Simulation summary

According to HSE06, Ag<sub>2</sub>MgHf<sub>3</sub>Se<sub>8</sub> [R-3m] has a volume of 25.2 Å³/atom.
At the HSE06 level, Ac<sub>2</sub>O<sub>3</sub> [R-3c] shows a net magnetic moment of 0.00 μB/atom.
According to r2SCAN, the (105) surface of RuIrGa3 [I4mm] has a surface energy of 1.51 J/m2.
At the r2SCAN+D4 level, SbPSeS<sub>2</sub> [P2<sub>1</sub>/c] shows a bulk modulus of 18 GPa.
According to r2SCAN, Na2LiAl2(PO4)3 [I41/acd] has a formation energy of -2.70 eV/atom.
At the r2SCAN level, mu-YBO<sub>3</sub> [C2/c] shows a formation energy of -3.35 eV/atom.
According to r2SCAN+rVV10, CaY<sub>3</sub>Sb<sub>4</sub>S<sub>12</sub> [Pm] has a net magnetic moment of 0.00 μB/atom.
According to r2SCAN, Ag8Cu8Al15TcS32 [P-4] has a shear modulus of 28 GPa and a Young's modulus of 75 GPa.
According to r2SCAN, the (105) surface of Sc3Ag2Zn2 [Immm] has a work function of 3.83 eV.
According to r2SCAN, Ni3Cd2Al2 [I4/mmm] has a density of 7.78 g/cm³, an energy above competing phases of 33 meV/atom, a cohesive energy of 3.71 eV/atom and a states at Fermi level of 0.41 per eV per atom.
According to r2SCAN+rVV10, InSbTe<sub>2</sub> [R-3m] has a formation energy of -0.20 eV/atom.
At the r2SCAN+rVV10 level, the (110) face of CaP<sub>2</sub>O<sub>6</sub>N<sub>2</sub>H<sub>6</sub> [P2<sub>1</sub>/c] shows a surface energy of 0.55 J/m2.